SOGGA11 run on trigonal Cd₃HgSTe₃ (space group P3m1, no. 156), -0.5% uniaxial strain along [11-20] finished: volume per atom = 36 A^3/atom
LDA run on monoclinic RbBiO₂ (space group C2/c, no. 15) finished: volume per atom = 19 A^3/atom